First-principles data

gaseous SeCl(NHMe) by PBE0-D3(BJ) → molecular dipole 2.63 D, highest occupied molecular orbital (HOMO) energy -6.65 eV, theoretical HOMO–LUMO gap 4.90 eV, zero-point correction 147.4 kJ/mol, standard molar entropy at 298 K 334 J/(mol K), harmonic ν̃ of the most intense IR band 586 1/cm
amorphous indium gallium zinc oxide with an atomic ratio of In:Ga:Zn = 1:1:4, Zn atom (bonded to 5 O; 3.82 Å from the defect) at an O vacancy (charge 0; the missing O was bonded to 2 Ga and 1 Zn; nearest metals Ga at 1.4 Å, Ga at 1.6 Å, Zn at 1.7 Å, Ga at 3.1 Å and Ga at 3.5 Å) by r2SCAN (remark: not checked against measurements; a learned potential made the glass; with the core hole its sign may differ) → Zn 1s binding energy shift without final-state effects, relative to the Zn average in the defect-free film -0.47 eV, initial-state contribution to the Zn 1s binding energy shift, referenced to the same atom with no defect present 0.11 eV
c-elemental silicon, H interstitial defect adjacent to a Fe interstitial defect, charge +2, spin 3/2, about Cs symmetry, nucleus: Si with 4 Si at 2.35 to 2.41 Å and 1 Fe at 2.77 Å, 2.77 Å from the atom with the most spin, mean of 2 alike by r2SCAN on HSE06 geometries (remark: the isotropic part lacks core polarization) → ²⁹Si isotropic hf coupling (A_xx + A_yy + A_zz)/3 -4.48 MHz, b(²⁹Si) (A∥ = a + 2b) -0.54 MHz
4H-carborundum, N interstitial defect adjacent to a H interstitial defect, 4H polytype, charge 0, on the C site with 4 Si at 1.88 to 1.90 Å, atom: C with 1 H at 1.09 Å, 1 N at 1.41 Å and 2 Si at 1.81 Å, 1.1 Å from the defect by r2SCAN → C Bader charge q (ground state) -0.90 e, change in C Bader charge relative to the perfect crystal 1.83 e
amorphous indium gallium zinc oxide with an atomic ratio of In:Ga:Zn = 2:1:3, Zn atom (bonded to 4 O at 1.95 to 2.06 Å) (the lower in coupling of 2 such), defect-free, quenched sample 1 by LAK on r2SCAN geometries (remark: such values missed their lab check; a learned potential made the glass) → C_Q (e²qQ/h) of ⁶⁷Zn 16.3 MHz
amorphous In-Ga-Zn oxide (In:Ga:Zn = 4:2:3), 11 O atoms (those within 4 Å of the defect) at interstitial H (charge -1; as H on metal; nearest metals In at 1.7 Å, In at 2.4 Å, In at 3.1 Å, Zn at 3.3 Å and Zn at 3.6 Å) by r2SCAN (remark: not checked against measurements; a learned potential made the glass; usually not the lowest form at this charge; without the cell's charged background, about 0.2 eV higher per unit of positive charge) → average defect-induced change in the initial-state O 1s binding energy of the same atoms -0.17 eV
freestanding (0001)-oriented α-Ga2O3 (corundum structure, R-3c) film 10 cation layers thick, indexed on a 5.0 × 5.0 × 13.4 Å cell, bare by r2SCAN+rVV10 (remark: this method missed its lab check) → bulk-referenced out-of-plane strain between cation planes 1 and 2 (labeled from the surface, two-face average) -20.5 %, bulk-referenced out-of-plane strain between cation planes 2 and 3 (labeled from the surface, two-face average) 2.8 %, bulk-referenced out-of-plane strain between cation planes 3 and 4 (labeled from the surface, two-face average) 0.9 %, bulk-referenced out-of-plane strain between cation planes 4 and 5 (labeled from the surface, two-face average) -0.4 %, bulk-referenced out-of-plane strain between cation planes 5 and 6 (labeled from the surface, two-face average) -0.1 %
hydroxylated monoclinic HfO2(-111) with 2.3 terminal and 2.3 bridging OH/nm², reaction O-H* + GaEt3 → O-GaEt2* + C2H6 (first ligand exchange), 1.31 nm² cell by RPBE//r2SCAN+rVV10 (remark: not checked against measurements; includes a rearrangement after desorption; other bonds change too) → E_des (product) -1.04 eV
reaction of CH3C(O)OOH with Ge(OH)(GeH3)2(SiH3) in water to give CH3COOH and Ge(OH)(GeH3)(SiH3)(OGeH3), undissociated molecules at 1 mol/L in pure water, no explicit solvent by DLPNO-CCSD(T)/CBS//B3LYP-D4 plus ωB97M-V/SMD solvation (remark: checked against only a few measurements) → Gibbs free energy of reaction at 25 °C -368.3 kJ/mol
reduced-density amorphous InGaZnO4 (ρ = 5.24 g cm⁻³), In atom (bonded to 6 O; to 7 O without the defect; 2.93 Å from the defect) at an O vacancy holding two H (charge +2; as one H on metal and a hydroxyl; the missing O was bonded to 2 In and 2 Zn; nearest metals In at 2.0 Å, In at 2.2 Å, Zn at 2.2 Å, Zn at 2.3 Å and Ga at 3.4 Å) by HSE06 on r2SCAN geometries (remark: such values missed their lab check, which had only other elements; a learned potential made the glass; the sign means little, as η is near 1) → ¹¹⁵In NQCC (C_Q) 178 MHz
aqueous cleavage of the Sn-O bond of Sn(CH3)(OH)2-OSn(OH)2CH3 (a cluster model of a tin-oxo resist) by HO2⁻ (keeping its O-O bond), 3 further explicit waters, etchant at 1 mol/L, a path on which the metal first binds the new group by r2SCAN-D4/SMD//B3LYP-D4 (remark: this method missed its lab check; the change with temperature is unreliable; rough, as its top isn't a saddle; the metal has fewer neighbors than in many solids, so may react far more easily than its film; the metal may hold too few waters; ωB97M-V's barriers on metals are below measured ones; forms with a further bridge, which can be much lower, were left out) → base-10 logarithm of the per-bond Eyring rate in s⁻¹ at 80 °C and an etchant concentration of 1 mol L⁻¹ 7.5
gas-phase dissociation Ta(NtBu)(NMe2)2 → Ta(NtBu)(NMe2) + NMe2 by ωB97M-V//ωB97X-D3(BJ) (remark: not checked against measurements) → bond dissociation energy at 0 K 3.93 eV